formula & symmetry & system & theory & remark & result \\
\hline
SiGe & Cm & neutral silicon monovacancy (next to 1 Ge and 3 Si), in the germanium-rich limit, using a cell of 36 atoms & DFT (LDA) & doubtful: it includes the strain energy of another functional's geometry & E_form 3.10 eV \\
TiHfS₄ & Pc & - & PET-MAD-S 1.6 (machine-learned potential) & - & isotropic shear modulus μ (Hill approximation) 45.54 GPa; Hill Young's modulus E_H 118.7 GPa \\
C49 TiSi2 & Cmcm & (001) surface, 3.6 Å film & DFT (LDA) & - & electronic density of states near the Fermi level (within about 0.2 eV) 0.758 states/eV per atom \\
NbTaY₂O₈ & C2 & - & DFT-PBEsol & - & directionally averaged hole effective mass (harmonic mean) 1.808 m_e; excess enthalpy over a mechanical mixture of C2/c YNbO₄ and C2/c YTaO₄ 0.469 meV per atom \\